Computed values

CCSD(T) with a fixed core hole on r2SCAN+rVV10 geometries gives a C atom (bonded to 3 H and Al; one of 2 alike) of gaseous hydridodimethylaluminium (AlHMe2) (molecule in vacuo) (remark: its lab check passed, but lacked some of these elements) a C 1s XPS peak shift in binding energy, referenced to C with 4 bonded H neighbours in CH4 vapour of -1.23 eV.

HISS predicts that a Co-on-Ti substitution in rutile TiO2 (P42/mnm, No. 136) (total magnetic moment 2 μB for q = +1 and 1 μB for q = 0) (remark: one charge is never the lowest (negative U); the same atoms are lower as another defect; depends on the cell's size; the host itself traps this carrier about as well; this method missed its lab check) has a donor level (0/+) above Ev of 1.20 eV and a donor level (0/+) below Ec of 2.96 eV.

DFT-r2SCAN predicts that a Ga atom (bonded to 5 O at 1.86 to 2.04 Å) (the higher in coupling of 2 such) in a-GaZnO (Ga:Zn = 5:1) (quenched structure 8, no defects) (remark: such values missed their lab check; a learned potential made the glass) has a ⁷¹Ga QCC (C_Q) of 12.2 MHz and a η (EFG) of 0.75.

DFT-PBEsol gives the (4 3 -1) face of WSi2 (C11b structure, unreconstructed, vicinal to (110), lowest-energy step termination in PBEsol at midway chemical potentials, least-coordinated atom Si with 5 neighbours, stoichiometric) (remark: not checked against measurements) a surface energy σ of 2.6 J/m^2.

HSE06 on r2SCAN geometries gives a Zn atom (bonded to 4 O; 2.76 Å from the defect) at interstitial H (charge +1; as a hydroxyl; nearest metals Zn at 2.3 Å, Zn at 2.4 Å, Zn at 2.8 Å, Zn at 2.8 Å and Zn at 2.8 Å) in amorphous In-Zn oxide (In:Zn = 1:5) (remark: such values missed their lab check; a learned potential made the glass) a ⁶⁷Zn NMR quadrupolar coupling parameter C_Q of 24.5 MHz.

r2SCAN on r2SCAN+rVV10 geometries gives a surface F atom (bonded to Si, and to Al of the adsorbate; level with the adsorbate-free surface's top heavy atom) beside intact adsorbed AlMe2(OiPr) on Si(100)-(2×1), with one F on each dimer atom (coverage 0.85 per nm²) (remark: at best metastable, as a reacted form is lower) a ground-state q_Bader(F) of -0.92 e and an atoms-in-molecules (AIM) charge on F with the core vacancy present and its charge counted of -0.13 e.

DFT-HSE06 gives the O interstitial in ordered Mg0.75Cd0.25Te (P-43m, No. 215) (ordered phase of the alloy) (remark: a lower state may be missing; this method missed its lab check) a highest stable charge state of 1 e and a lower end of the stable charge-state range of -2 e.

r2SCAN+rVV10 gives the etch step (*Cl)2(*O)2(*OH)InCl → the surface without it + InCl3(g) (InCl3 leaving; once the site has reacted with 3 HCl) on adsorbate-free bixbyite In2O3(111) (A_cell = 1.78 nm²) (remark: it's only for a move to another site; other bonds change too; the saddle covers only part of the step; the saddle may be that of another motion) a zero-point correction to the activation barrier (from an intermediate) of -0.01 eV.

HSE06//r2SCAN+rVV10 predicts that initially clean MgO(100) after S-for-O substitution at 5.7 nm⁻² (1.41 nm² slab cell) (remark: a rebuilt layer, which a real surface needn't reach) has a valence band maximum of the slab's upper half relative to vacuum of -6.74 eV and an E_LUMO − E_vac for the upper half of the slab of -2.24 eV.

DFT-PBEsol predicts that perovskite BaZrO3 with 1 Ga for Zr and 1 interstitial H in 8 formula units (lowest arrangement found, stress-free, space group P1, pseudocubic axes a ≤ b ≤ c, single domain at 0 K and fixed strain) (remark: the same calculation in r2SCAN+rVV10 missed its lab check; its symmetry isn't settled) has a static relative permittivity εr (lowest principal value) of 45.3, an intermediate principal value of the static permittivity tensor of 45.6 and a static relative permittivity εr (maximum principal value) of 53.1.

rev-vdW-DF2 gives one Sr atom on free-standing monolayer 1H-TaS2 with one Ta vacancy (at the transition state for passing through) a sheet deformation energy of 1.71 eV.

rev-vdW-DF2 predicts that AlCl3 adsorbed on an aluminum-terminated Al3Ti(110) slab precovered with 8.6 bromine atoms per nm² (slab cell with a surface area of 1.4 nm²) (remark: the surface itself rearranges; the layer has a lower arrangement that the search missed; may include a further rebuilding of the surface) has a maximum Al-Cl bond length within the adsorbate of 2.13 angstrom.

r2SCAN+rVV10 gives Na on Ge's site in Ge4Se3S (P-1) (an ordered alloy, on the 2i site with 1 S + 2 Se neighbours at a mean 2.53 Å) a dNN(Na–S) at q = -1 of 2.80 angstrom and a Na dopant offset from the lattice site at q = -1 of 0.34 angstrom.

HSE06 on r2SCAN+rVV10 geometries predicts that rock salt AlN with Ca on 25% of the cation sites and Ge on 25% of the cation sites (stress-free, one quasi-random Al24Ca12Ge12N48 cell) (remark: not checked against measurements) has a highest occupied level relative to that of the wurtzite phase, aligned at the anions of -0.27 eV and a conduction band minimum relative to that of the wurtzite phase, anion-aligned of 0.24 eV.

scalar-relativistic LDA gives a neutral Ta atom interacting with a neutral Pb atom in vacuum (lowest state found, E(AB) − E(A) − E(B)) (remark: not checked against measurements) an energy relative to the separated atoms at R = 0.45 Å of 7862.3 eV, an energy relative to the separated atoms at R = 0.5 Å of 5478.6 eV, an energy relative to the separated atoms at R = 0.6 Å of 2813.4 eV, an energy relative to the separated atoms at R = 0.7 Å of 1560.9 eV, an energy relative to the separated atoms at R = 0.8 Å of 905.4 eV and an energy relative to the separated atoms at R = 0.9 Å of 544.5 eV.

r2SCAN-D4//ωB97X-D3(BJ) gives SnH2Cl2 + H2 → SnH3Cl + HCl (gas-phase protonolysis) (remark: the same calculation in ωB97M-V missed its lab check on activation energies) a singlet TS enthalpy relative to isolated reactants (T = 298 K) of 156.2 kJ mol⁻¹.

DFT-r2SCAN gives a vacancy–Zn defect pair (V_O–Zn_Sn) in rutile SnO2 (ground-state configuration in each charge state) (remark: not checked against measurements) a relaxation volume ΔV_rel of the 0 charge state of 0.4 Å³, a strain derivative of the formation energy in charge state 0 under tensile biaxial strain in the (001) plane of -10 meV/% and a ∂E_form/∂ε for [100] uniaxial loading with free lateral relaxation, tensile strain positive, charge 0 of -2 meV/%.

DFT-r2SCAN gives a Ga atom (bonded to 4 O; 3.03 Å from the defect) at an O vacancy holding two H (charge 0; as two H on metals; the missing O was bonded to 3 Ga; nearest metals Ga at 2.1 Å, Ga at 2.3 Å, Ga at 2.9 Å, Zn at 3.0 Å and Ga at 3.2 Å) in a-InGaZnO (In:Ga:Zn = 1:4:1) (remark: such values missed their lab check; a learned potential made the glass; includes a lasting rearrangement of the glass) a ⁷¹Ga QCC (C_Q) of -17.6 MHz and a η (EFG) of 0.37.

ωB97M-V//ωB97X-D3(BJ) gives electron-impact dissociative ionization of gaseous Pd(OH)(hfac) to neutral Pd(OH) and a rearranged hfac⁺ cation, with 2 electrons leaving (hfac: hexafluoroacetylacetonato) (remark: not checked against measurements) a thermodynamic threshold energy at 0 K of 12.83 eV.

optB88-vdW//rev-vdW-DF2 predicts that Ni(CH2CHCH2)Cp adsorbed on Ni/Si-terminated NiSi(010) (axes b < a < c) (remark: the same calculation in rev-vdW-DF2 missed its lab check on binding energies) has a harmonic Gibbs free energy of adsorption at 10 Pa and 200 °C of -1.10 eV, a harmonic Gibbs free energy of adsorption at 10 Pa and 300 °C of -0.79 eV and a harmonic Gibbs free energy of adsorption at 10 Pa and 400 °C of -0.49 eV.

r2SCAN+rVV10 predicts that the band of the C-O stretch of CO bonded to Ru (the higher in wavenumber of 2 such; one mode per cell) at the reacting site after the step O-Ru(C5H5)(CO)2* + H2O → O-Ru(OH)(CO)2* + CpH (earlier: RuCpEt(CO)2 binds at O-H and loses Et as C2H6) on α-cristobalite SiO2(101) with 4.9 single silanols per nm² (1.6 nm² cell) (remark: not checked against measurements; the product may have lower forms) has an infrared band strength per cell for out-of-plane polarisation of 200 km/mol.

r2SCAN+rVV10 predicts that the band of the symmetric Ti-O stretch of O bonded to three Ti (the lower in wavenumber of 2 such; 7 modes per cell) on TiN(111) with one monolayer of O continuing the lattice at the next N sites, every third O carrying H (0.9 nm² per periodic cell) (remark: not checked against measurements; an idealized termination) has an infrared band strength per cell for out-of-plane polarisation of 0.0 km/mol.

DFT-r2SCAN predicts that a N–Al defect pair (N_B–Al_B) in h-BN (P63/mmc, No. 194) (at the measured lattice, charge +2, atom: N with 3 N at 1.31 to 1.37 Å, part of the defect) has a N Bader charge q (ground state) of 0.07 e.

r2SCAN+rVV10 on rev-vdW-DF2 geometries gives an ordered monolayer of the alkyne C8H6 (R-C≡CH → RCC* + ½ H2, R = phenyl) on bare Co(0001) (3.81 molecules per nm², 2 per cell) (remark: this kind of calculation missed its lab check; such changes were mostly too negative) a work-function modification Δϕ due to the coating of -1.21 eV.

DFT-r2SCAN predicts that the recoil ejection of Hf from the surface of m-HfO2(-111), bare before treatment, with S on O sites at 6.9 nm⁻² (Hf sitting 1.21 Å below the top atom, 5-fold coordinated to substrate S, kicked straight out along the normal, lateral cell area 1.31 nm², 0 K) (remark: not checked against measurements) has an unrelaxed removal energy of neutral Hf (all atoms fixed) of 16.43 eV.

DFT-r2SCAN predicts that InPd2 (Pnma, No. 62) (remark: not checked against measurements) has a specific Sharvin conductance, (001) plane of 0.673 ×10¹⁵ S/m², a specific Sharvin conductance, (100) plane of 0.438 ×10¹⁵ S/m², a specific Sharvin conductance, (010) plane of 0.606 ×10¹⁵ S/m², a specific Sharvin conductance, (110) plane of 0.551 ×10¹⁵ S/m², a specific Sharvin conductance, (101) plane of 0.501 ×10¹⁵ S/m² and a specific Sharvin conductance, (011) plane of 0.660 ×10¹⁵ S/m².

r2SCAN+rVV10 predicts that the band of the Hf-Cl stretch of Cl bonded to Hf (mixed with the Zn-S stretch of SH bonded to Hf and Zn; one mode per cell) at the reacting site after the step S-H* + HfCl4 → S-HfCl3* + HCl on zinc-blende ZnS(110), with one H2S for each top Zn, a third of them split into SH and H (1.2 nm² cell) (remark: not checked against measurements; the product may have lower forms) has an infrared band strength per cell for out-of-plane polarisation of 1.4 km/mol.

HSE06 on r2SCAN+rVV10 geometries predicts that P42/nmc-phase HfO2 whose cation sites are 12.5% Gd and whose O sites are 3.12% vacant, the vacancies compensating the dopant (on a (111) polar-phase template at 0% epitaxial strain, in its own energetically favored orientation, one Hf28Gd4O62 quasirandom configuration) (remark: the same calculation in r2SCAN+rVV10 missed its lab check; the tetragonal cell is distorted, and is tetragonal only on average) has a total energy relative to the ferroelectric orthorhombic (Pca2_1) film of -8.0 meV per formula unit.

r2SCAN+rVV10 gives the reaction SiHCl3(g) → SiHCl2* + Cl* (dissociative adsorption; SiHCl2 goes to the Ge atom and Cl to the B atom) at the two atoms of one dimer (bare Ge and bare B) on otherwise H-covered Ge(001)-2×1 (2.56 nm² cell) a ZPE shift of the forward reaction barrier, from the adsorbed state of -0.02 eV, a change in the transition-state energy on including ZPE, versus separated reactants of -0.01 eV and a zero-point correction to E_ads before reaction of 0.01 eV.

PBEsol on HSE06 geometries gives the Rh interstitial in α-Al2O3 (charge +1, spin 1, about S6 symmetry, nucleus: Al with 6 O at 1.85 to 1.97 Å, 6.61 Å from the atom with the most spin, mean of 6 alike) (remark: the isotropic part lacks core polarization) an a_iso(²⁷Al) of 0.76 MHz and a ²⁷Al anisotropic hyperfine constant b (A∥ = a + 2b) of 0.11 MHz.

DFT-HSE06 gives a gallium vacancy near the interface of Al2O3 with the (110) surface of In0.5Ga0.5As (5.0 Å into the In0.5Ga0.5As from interface 1, the upper (110) face of In0.5Ga0.5As against Al2O3, at a site bonded to 4 As, Fermi level at the VBM of In0.5Ga0.5As, against α-Ga) (remark: one site in one model; the defect moves or rebonds away from this site; a hybrid's energy for a metal is a doubtful reference; not checked against measurements) a formation energy for a defect charge of +1 of 2.28 eV.

r2SCAN+rVV10 on rev-vdW-DF2 geometries predicts that an ordered monolayer of the phosphonic acid C4H11O3P (R-PO(OH)2 → RPO3H* + ½ H2, R = butyl) on bare θ-TaN(0001), ending in Ta (4.48 molecules per nm², 1 per cell) (remark: this kind of calculation missed its lab check; such changes were mostly too negative; its size may be too small, as electrons may leak into the layer) has a work-function modification Δϕ due to the coating of -3.66 eV.